Calculations on the (10-11) surface plane of Y10Ga3Sb3 (P-62m) (YGa termination above YSb and, on the other side, YSb termination above Y) with r2SCAN meta-GGA yield an avg. surface energy γ_s of 1.14 J m-2 and an azimuthally averaged mean surface stress (tensile > 0) of 0.4 N/m. With r2SCAN meta-GGA, we obtain for the (100) surface plane of Mg2Zn3SeS4 (I-4m2) (Mg2Zn3SeS4 termination above Mg2Zn3SeS4) a shift of the outer Mg atoms toward the vacuum, relative to the slab midplane of -0.27 Å, a shift of the outer Zn atoms toward the vacuum, relative to the slab midplane of -0.51 Å and a shift of the outer Se atoms toward the vacuum, relative to the slab midplane of 0.37 Å. Calculations on a H interstitial in Bi3SbO7 (P-1) (optimal growth conditions for forming the defect) with r²SCAN with HSE06 band edges yield a defect formation energy at mid-gap of 0.42 eV. Calculations on the (100) surface of TaVO4 (I41md) (ending in O over TaVO2, from the bulk band edges) with r²SCAN+U yield an ionization energy of 6.15 eV.